Calculated properties

Crystal & Symmetry & Functional & Electronic part of the relative permittivity at the r²SCAN level \\
\hline
LiInGeS4 & Imma & DFT-r2SCAN & 7.54 \\
trigonal PaNaKr$_2$Cl$_6$ & P312 & DFT-r2SCAN & 2.40 \\
LN-type TiZnO$_3$ & - & DFT-r2SCAN & 5.52 \\
ScTeBr & Pmmn & DFT-r2SCAN & 7.27 \\
K2GeAs2 & Ibam & DFT-r2SCAN & 6.13 \\
CdSb2O6 & P-31m & DFT-r2SCAN & 3.83 \\
rutile ZnF2 & P42/mnm & DFT-r2SCAN & 2.42 \\
schafarzikite-type MgSb$_2$O$_4$ & - & DFT-r2SCAN & 4.28 \\
cubic AlTl$_2$NaF$_6$ & Fm$\bar{3}$m & DFT-r2SCAN & 2.89 \\
monoclinic BeSrF$_4$ & P2$_1$/c & DFT-r2SCAN & 2.07 \\
monoclinic Tl$_4$OF$_2$ & C2/m & DFT-r2SCAN & 6.72 \\
tetragonal AuAgF$_4$ & P4/mbm & DFT-r2SCAN & 4.26 \\
triclinic Sb$_3$AsO$_2$S$_4$ & P1 & DFT-r2SCAN & 8.98 \\
orthorhombic AlZnSbSe & Pmn2$_1$ & DFT-r2SCAN & 8.37 \\
monoclinic TaLi$_3$O$_4$ & C2/m & DFT-r2SCAN & 3.79 \\
Sr2LaAlO5 & Ima2 & DFT-r2SCAN & 3.71 \\
Tl3(OH)2Cl & C2/m & DFT-r2SCAN & 5.70 \\
double perovskite ReSr$_2$LiO$_6$ & Fm$\bar{3}$m & DFT-r2SCAN & 4.41 \\
orthorhombic Al$_2$Cs$_2$As$_2$O$_7$ & Imm2 & DFT-r2SCAN & 2.79 \\
trigonal LaGeTaO$_6$ & P312 & DFT-r2SCAN & 4.05 \\
orthorhombic GaNH$_2$F$_2$ & Imm2 & DFT-r2SCAN & 2.36 \\
hexagonal LiK$_4$CsSb$_2$ & P6$_3$/mmc & DFT-r2SCAN & 5.48 \\
triclinic WCaN$_3$ & P1 & DFT-r2SCAN & 7.71 \\
monoclinic TlIF & C2/m & DFT-r2SCAN & 4.16 \\
rhombohedral KGeBr$_3$ & R3c & DFT-r2SCAN & 4.21 \\
orthorhombic Th$_2$BeO$_4$Se & Pbcm & DFT-r2SCAN & 5.60 \\
rhombohedral Tl$_2$ICl & R$\bar{3}$m & DFT-r2SCAN & 5.04 \\
orthorhombic AlHgS$_2$ & Amm2 & DFT-r2SCAN & 6.12 \\
hexagonal ScGaC$_3$N$_6$ & P$\bar{6}$c2 & DFT-r2SCAN & 4.10 \\
monoclinic ZnC$_2$PH$_6$Cl & P2$_1$/c & DFT-r2SCAN & 3.13 \\
cubic CaNa$_2$SiO$_4$ & P2$_1$3 & DFT-r2SCAN & 2.68 \\
rhombohedral YOF & R-3m & DFT-r2SCAN & 3.24 \\